r2SCAN+rVV10 predicts that CsYbGaTe3 in No. 63 has a mean Bader basin volume (Cs) of 39.9 Å³, a mean Bader basin volume (Yb) of 17.5 Å³, a mean Bader basin volume (Ga) of 18.2 Å³ and a mean Bader basin volume (Te) of 48.3 Å³.
DFT-r2SCAN predicts that Ca3RhP2 in No. 62 has a mean Bader basin volume (Ca) of 14.6 Å³, a mean Bader basin volume (Rh) of 24.5 Å³ and a mean Bader basin volume (P) of 32.8 Å³.
DFT-r2SCAN predicts that Sc2HfPt9 in No. 123 has a mean Bader basin volume (Sc) of 9.1 Å³, a mean Bader basin volume (Hf) of 11.2 Å³ and a mean Bader basin volume (Pt) of 17.8 Å³.
r2SCAN+U predicts that CoTiWO6 in No. 163 has a mean Bader basin volume (Co) of 9.6 Å³, a mean Bader basin volume (Ti) of 6.8 Å³, a mean Bader basin volume (W) of 8.5 Å³ and a mean Bader basin volume (O) of 12.3 Å³.
DFT-r2SCAN predicts that ZnAl3 in No. 65 has a mean Bader basin volume (Zn) of 17.1 Å³ and a mean Bader basin volume (Al) of 15.1 Å³.
DFT-r2SCAN gives Sr2Pd4CuP3 in No. 115 a mean Bader basin volume (Sr) of 17.1 Å³, a mean Bader basin volume (Pd) of 18.8 Å³, a mean Bader basin volume (Cu) of 13.9 Å³ and a mean Bader basin volume (P) of 18.8 Å³.
r2SCAN+rVV10 predicts that RbTl3U2Se6 in No. 12 has a mean Bader basin volume (Rb) of 27.1 Å³, a mean Bader basin volume (Tl) of 32.9 Å³, a mean Bader basin volume (U) of 21.5 Å³ and a mean Bader basin volume (Se) of 34.6 Å³.
DFT-r2SCAN gives Fr3Rb2AtO6 in C2/m a mean Bader basin volume (Fr) of 37.4 Å³, a mean Bader basin volume (Rb) of 26.1 Å³, a mean Bader basin volume (At) of 11.8 Å³ and a mean Bader basin volume (O) of 16.9 Å³.
DFT-r2SCAN gives Sc2ZrZn2 in No. 63 a mean Bader basin volume (Sc) of 13.5 Å³, a mean Bader basin volume (Zr) of 22.4 Å³ and a mean Bader basin volume (Zn) of 24.0 Å³.
DFT-r2SCAN predicts that Ti4Nb2Mo in P-1 has a mean Bader basin volume (Ti) of 14.0 Å³, a mean Bader basin volume (Nb) of 20.9 Å³ and a mean Bader basin volume (Mo) of 21.6 Å³.
DFT-r2SCAN gives MgHf2ZrRh4 in No. 166 a mean Bader basin volume (Mg) of 5.5 Å³, a mean Bader basin volume (Hf) of 13.4 Å³, a mean Bader basin volume (Zr) of 12.5 Å³ and a mean Bader basin volume (Rh) of 22.5 Å³.
DFT-r2SCAN predicts that SrCuZnAl in No. 160 has a mean Bader basin volume (Sr) of 21.9 Å³, a mean Bader basin volume (Cu) of 24.3 Å³, a mean Bader basin volume (Zn) of 24.9 Å³ and a mean Bader basin volume (Al) of 17.1 Å³.
r2SCAN+U predicts that SrMo2O2(P2O7)2 in No. 14 has a mean Bader basin volume (Sr) of 17.6 Å³, a mean Bader basin volume (Mo) of 9.7 Å³, a mean Bader basin volume (P) of 2.8 Å³ and a mean Bader basin volume (O) of 15.4 Å³.
DFT-r2SCAN predicts that D023 ZrAl3 has a mean Bader basin volume (Zr) of 16.5 Å³ and a mean Bader basin volume (Al) of 17.5 Å³.
DFT-r2SCAN predicts that Ta2Fe3Pt4 in No. 12 has a mean Bader basin volume (Ta) of 12.8 Å³, a mean Bader basin volume (Fe) of 11.2 Å³ and a mean Bader basin volume (Pt) of 18.3 Å³.
DFT-r2SCAN predicts that SrCaTi2Ge2O10 in P21 has a mean Bader basin volume (Sr) of 16.2 Å³, a mean Bader basin volume (Ca) of 12.1 Å³, a mean Bader basin volume (Ti) of 6.8 Å³, a mean Bader basin volume (Ge) of 7.8 Å³ and a mean Bader basin volume (O) of 14.2 Å³.